DFT results

| compound | symmetry | case | theory | remark | substitution energy [eV] |
|---|---|---|---|---|---|
| tetragonal Cu2 P1 Se4 | I4̄2m, No. 121 | S_Se defect, 1-in-20 replacement | HSE06 | doubtful: it includes the strain energy of another functional's geometry | -0.2 |
| monoclinic As2 S1 Sc4 Se1 | P2/m, No. 10 | Cl_S defect, 1-in-4 replacement | PET-OMat-S (machine-learned potential) | - | 0.9 |
| orthorhombic barium calcium germanide BaCaGe | Pnma, No. 62 | Bi_Ca defect, 1-in-8 replacement | MACE-MPA-0 (machine-learned potential) | - | 0.4 |
| tetragonal intermetallic Mg₄Au₅Cu | P4/mmm, No. 123 | Cd_Mg defect (8-fold site), 1-in-16 replacement | PBEsol | - | 0.7 |
| trigonal magnesium niobium oxide Mg₃Nb₆O₁₁ | P3̄m1, No. 164 | Rh_Mg defect (4-fold site), 1-in-6 replacement | SOGGA | - | 6.5 |
| trigonal As1 Ga6 P3 Sb2 | P3m1, No. 156 | Ge_Sb defect (site 2 of 2), 1-in-6 replacement | LDA | doubtful: it includes the strain energy of another functional's geometry | 0.1 |
| monoclinic barium zinc oxide Ba₂ZnO₃ | C2/c, No. 15 | Na_Ba defect (site 2 of 2), 1-in-8 replacement | r2SCAN-L | doubtful: it includes the strain energy of another functional's geometry | 3.9 |
| Ca2Ni3GaSi4 | P-4m2 | Sr substituting for Ca, 1 in 8 | HSE06 | doubtful: the cells may differ in a second way, such as a distortion that only some of them made, so their differences needn't come from the stated change | 0.4 |
| Ti2CAs | R-3m | V substituting for Ti, 1 in 14 | r²SCAN | - | 0.9 |
| tetragonal hafnium titanium niobium nitride HfTi₄NbN₆ | P4/mmm, No. 123 | Mn_Ti defect (site 2 of 2), 1-in-16 replacement | r²SCAN | doubtful: it includes the strain energy of another functional's geometry | 3.9 |
| rhombohedral Bi2 Ge1 Te4 | R3̄m, No. 166 | Mg_Bi defect, 1-in-8 replacement | rVV10 | - | -0.6 |
| Ruddlesden-Popper barium orthostannate | - | Ge_O defect (next to 1 Sn), 1-in-20 replacement | HSE06 | - | 7.5 |